Computed values

| formula | symmetry | case | method | remark | ΔE$_f$ [eV] | observed |
|---|---|---|---|---|---|---|
| AsMo$_2$P$_3$Ta$_2$ | #8 | neutral tantalum vacancy (site 1 of 2), pure-element reservoirs, 24-atom supercell | GGA-PBEsol | - | 2.70 | - |
| Mo3ReS8 | Pmm2 | neutral missing sulfur atom (site 1 of 4), 24-atom cell, from the pure elements | r²SCAN+D3(BJ)-ATM | - | 3.27 | - |
| vacancy-ordered double perovskite Cs$_2$I$_6$Pd | - | neutral palladium vacancy, pure-element reservoirs, 36-atom supercell | PET-OMat-S+D3(BJ) (machine-learned potential) | - | 3.02 | - |
| α-GeTe | - | neutral germanium-on-tellurium antisite defect, -1.5% biaxial (0001) strain, 32-atom supercell, Ge-rich conditions | GGA-PBE | - | 0.99 | - |
| As$_2$In$_3$P | #156 | neutral phosphorus-on-indium antisite defect (next to 4 As), pure-element reservoirs, 24-atom supercell | MACE-MPA-0 (machine-learned potential) | - | 1.87 | - |
| ZB AsIn | - | neutral arsenic vacancy, 32-atom supercell, In-rich conditions | r²SCAN | - | 2.33 | - |
| Ga$_3$O$_6$Sc | #8 | neutral oxygen vacancy (next to 2 Ga and 1 Sc), pure-element reservoirs, 30-atom supercell | SevenNet-l3i5+D3(BJ) (machine-learned potential) | - | 5.18 | - |
| Au$_5$Sn | #155 | neutral tin-on-gold antisite defect (next to 9 Au and 3 Sn), 24-atom supercell, Au-rich conditions | LDA | doubtful: it includes the strain energy of another functional's geometry | 0.40 | - |
| Hf$_2$O$_8$SnTi | #71 | neutral oxygen vacancy (next to 1 Hf, 1 Sn and 1 Ti), pure-element reservoirs, 24-atom supercell | SevenNet-l3i5 (machine-learned potential) | - | 3.90 | - |
| ZrPtS2Se2 | P3m1 | neutral Se-on-S antisite (next to 3 Zr), 24-atom cell, from the pure elements | LDA | doubtful: it includes the strain energy of another functional's geometry | 0.56 | - |
| As$_2$Ga$_2$In$_3$P$_3$ | #8 | neutral gallium-on-indium antisite defect (next to 1 As and 3 P), pure-element reservoirs, 30-atom supercell | GGA-PBE | - | -0.24 | - |
| GeSi | #44 | neutral silicon-on-germanium antisite defect (site 4 of 5), 50-atom supercell, Ge-rich conditions | LAK | doubtful: it includes the strain energy of another functional's geometry | -0.12 | - |
| β-Co | - | neutral vacancy, pure-element reservoirs, 27-atom supercell | SevenNet-0 (machine-learned potential) | - | 0.89 | Co (fcc, Fm-3m): vacancy formation energy = 1.25 eV (polycrystal, 833 to 1333 K, inferred from quenched-in internal friction, attribution to single vacancies uncertain, quenching) |
| Mg$_6$S$_2$Se$_3$Te | #156 | neutral magnesium vacancy (next to 3 Se and 1 Te), pure-element reservoirs, 48-atom supercell | PET-OMat-S (machine-learned potential) | - | 4.00 | - |
| GeN$_8$Si$_5$ | #6 | neutral silicon vacancy (site 5 of 5), pure-element reservoirs, 28-atom supercell | SevenNet-0 (machine-learned potential) | - | 10.93 | - |
| PtFe | C2/m | neutral Pt vacancy, 32-atom cell, Fe-rich | r²SCAN | doubtful: it includes the strain energy of another functional's geometry | 1.59 | - |
| CdMg$_2$O$_4$Zn | #25 | neutral oxygen vacancy (site 2 of 4), pure-element reservoirs, 32-atom supercell | r²SCAN+D3(BJ)-ATM | - | 5.60 | - |
| Zn2SnGeO6 | R3 | neutral Sn-on-Zn antisite (site 2 of 2), 40-atom cell, from the pure elements | GGA-PBEsol | - | 2.23 | - |
| ordered WS<sub>0.5</sub>Se<sub>0.5</sub>Te | P3m1 | neutral Vac<sub>W</sub> defect (next to 3 S and 3 Te), 24-atom cell, from the pure elements | rev-vdW-DF2 | - | 3.13 | - |
| α-ThSi2-type LaSi$_2$ | - | neutral silicon vacancy, 30-atom supercell, La-rich conditions | r²SCAN+SOC | doubtful: it includes the strain energy of another functional's geometry | -0.76 | - |
| H$_2$MgMoO$_5$ | #2 | neutral magnesium vacancy, pure-element reservoirs, 36-atom supercell | GGA-PBEsol | - | 8.70 | - |
| Cd$_5$HgSe$_5$Te | #156 | neutral tellurium-on-selenium antisite defect (site 5 of 5), pure-element reservoirs, 36-atom supercell | PET-MAD-S 1.6 (machine-learned potential) | - | 0.44 | - |
| SeTe$_7$W$_4$ | #8 | neutral selenium-on-tellurium antisite defect (site 3 of 7), pure-element reservoirs, 24-atom supercell | r²SCAN+rVV10 | - | -0.62 | - |
| NbO$_5$P | #129 | neutral phosphorus vacancy, pure-element reservoirs, 28-atom supercell | MACE-MPA-0 (machine-learned potential) | - | 14.72 | - |